crystal; space group; system; method; remark; result
In2GaP2Sb; Cm; (010) surface, 6.3 Å film; r2SCAN+SOC; -; calculated energy band gap 0.6 eV
N2H3I3; P2_1/m, monoclinic; nitrogen-site germanium (4-fold site), on 1 of 8 sublattice sites; rVV10; -; ΔE_sub -2.2 eV
PdW15; R-3m, rhombohedral; closely spaced impurity pair; r2SCAN+SOC; doubtful: it includes the strain energy of another functional's geometry; E_int of the pair (< 0 for attraction) -0.555 eV
YInO3; P63cm; Si substituting for O (site 3 of 4), 1 in 18; HSE; -; ΔE_sub 8.8 eV
Ti5Ru6As; -; (001) surface slab, thickness ≈ 13 Å, indices referred to the ordered cell, Mn substituted for the outermost Ti; r²SCAN; -; net spin moment 0.7 Bohr magnetons per atom
Ni2Al9; P21/c; Hg substituting for Al (site 5 of 5), 1 in 36; DFT-LDA; -; DOS near EF (about ±0.4 eV) 0.323 states/eV per atom
Pt6Ge3Si; C2/m; -; r²SCAN; -; "length of lattice vector a 12.31 angstrom; b-axis lattice constant 3.361 angstrom; unit cell dimension c 7.656 angstrom"
Ba2CaB2S6; C2/m, monoclinic; -; MS-PBEl; doubtful; directionally averaged hole effective mass (harmonic mean) 0.744 m_0
ordered Mg2.5Zn0.5Ga2(110); P4/mmm, tetragonal; film thickness 7.0 Å; GGA-PBEsol; doubtful; DOS near EF (about ±0.2 eV) 0.402 states/eV per atom
BaMo2O6; C2/m, monoclinic; -; r²SCAN; doubtful; electron effective mass m* 2.31 m_0
Bi3Sb5O4S8; Imm2; -; HSE12; doubtful: it includes the strain energy of another functional's geometry; alloy formation enthalpy from the P4/nmm parent compounds Bi2OS2 and Sb2OS2 -14.02 meV/atom
ordered In0.375Ga0.125Al0.5N; P3m1, trigonal; nitrogen-site phosphorus (site 2 of 8), on 1 of 32 sublattice sites; DFT-LDA; doubtful: it includes the strain energy of another functional's geometry; ΔE_sub 1.8 eV
TiMn2O6; P-31m, trigonal; neutral oxygen vacancy, relative to the pure elements, supercell of 27 atoms; r2SCAN+rVV10; "not the ground state; doubtful: it includes the strain energy of another functional's geometry"; ΔEf 3.5 eV
La2AgIn3; P3m1; (11-20) surface, 9.8 Å film; MGGAC; -; calculated energy band gap 0.0 eV
ordered Cs2Cd0.5Zn0.5Pb; C2/m, monoclinic; cadmium-site silver, on 1 of 4 sublattice sites; r²SCAN; -; ΔE_sub 0.6 eV
ordered Sc0.25Al0.75N; Amm2, orthorhombic; nitrogen-site arsenic (next to 4 Al), on 1 of 32 sublattice sites; DD-RSH-CAM; -; "calculated max. energy gap near EF 3.743 eV; calculated energy separation between the highest filled and lowest empty states 3.743 eV"